Simulation summary

compound, case, functional, remark, average bond length for the stretching mode [Å]
α-cristobalite SiO2(101) slab bearing 4.9 single silanols (≡Si-OH) per square nanometer of surface, "band of the symmetric N-H stretch of weakly hydrogen-bonded NH2 bonded to N (mixed with the N-H stretch of NH bonded to Mo and N; one mode per cell) at the reacting site after the step O-MoCl4* + N2H4 → O-MoCl3(NHNH2)* + HCl (earlier: MoCl5 binds at O-H and loses Cl as HCl), 1.6 nm² supercell", rev-vdW-DF2, the product may have lower forms, 1.024